Simulation summary

At the r2SCAN, without spin-orbit coupling, over all directions level, HfC2N4 (Pbcn) shows an electron effective mass m* of 1.11 mₑ.
At the HSE06 with spin-orbit coupling where it matters, over all directions level, SiTeSe (P2_1/c) (carriers: electrons) shows an electron effective mass m* of 0.90 mₑ.
According to r2SCAN+rVV10, without spin-orbit coupling, over all directions, WSBr (F-43m) has an electron effective mass m* of 0.82 mₑ.
At the HSE06 with spin-orbit coupling where it matters, over all directions level, BeGaAsTe (P3m1) shows an electron effective mass m* of 0.17 mₑ.
At the HSE06 with spin-orbit coupling where it matters, over all directions level, α-GeSe shows an electron effective mass m* of 0.32 mₑ.
At the r2SCAN, without spin-orbit coupling, over all directions level, Ge3SiO8 (Immm) shows an electron effective mass m* of 0.32 mₑ.
According to r²SCAN, GaLiO2 (P4_12_12) has an electron effective mass m* of 0.43 mₑ.
At the r2SCAN+rVV10, without spin-orbit coupling, over all directions level, defect chalcopyrite Al2CdS4 (I-4) shows an electron effective mass m* of 0.30 mₑ.
According to r2SCAN, without spin-orbit coupling, over all directions, NH4LiSeO4 (Pna2_1) has an electron effective mass m* of 0.66 mₑ.
According to r2SCAN, without spin-orbit coupling, over all directions, Li2SiS3 (Cmc2_1) has an electron effective mass m* of 0.66 mₑ.
According to r2SCAN+rVV10, without spin-orbit coupling, over all directions, HfPd2S6 (P-3m1) has an electron effective mass m* of 0.64 mₑ.
At the HSE06 with spin-orbit coupling where it matters, over all directions level, Zn2GaPN4 (I-42m) shows an electron effective mass m* of 0.32 mₑ.
According to HSE06 with spin-orbit coupling where it matters, Zn4In3AlP4Te4 (R3m) (carriers: both) has an electron effective mass m* of 0.13 mₑ.
At the r2SCAN, without spin-orbit coupling, over all directions level, monoclinic GaAlO3 (C2/m) shows an electron effective mass m* of 0.36 mₑ.
At the r²SCAN level, Ga2(SeO4)3 (R-3) shows an electron effective mass m* of 0.52 mₑ.
According to HSE06 with spin-orbit coupling where it matters, over all directions, Mg4Se3S (R-3m) has an electron effective mass m* of 0.31 mₑ.